DFT results

RPBE//r2SCAN+rVV10 run on (0001)-oriented SiO₂ in the α-quartz phase with an uncovered, siloxane-bridged surface, reaction NH3 → NH2* + H* (dissociative adsorption), 1.44 nm² supercell (remark: r2SCAN+rVV10 missed its lab check on barriers; another bond may react more easily; may be largely strain; the saddle may be that of another motion) finished: ΔE‡, largest minimum-to-saddle rise = 2.67 eV, transition-state energy relative to the separated reactants = 2.92 eV, Ea,rev, largest minimum-to-saddle rise = 0.35 eV, largest energy rise from any state to any later state along the reaction coordinate = 2.92 eV
HSE06-D3(BJ)//r2SCAN+rVV10 with a ωB97M-V cluster correction run on β-Si3N4(0001) with 6.0 NH2 and 6.0 NH per nm², etch step (*N)2(*NH)Si(CH3) + HF(g) + H2O(g) → (*N)2(*NH)SiF + CH4(g) + H2O(g) (HF replacing CH3, with H2O as the proton's relay), 1.50 nm² cell (remark: r2SCAN+rVV10 missed its lab check on barriers; a proton is already shared or passed in the adsorbed state) finished: forward barrier from the adsorbed state = 2.28 eV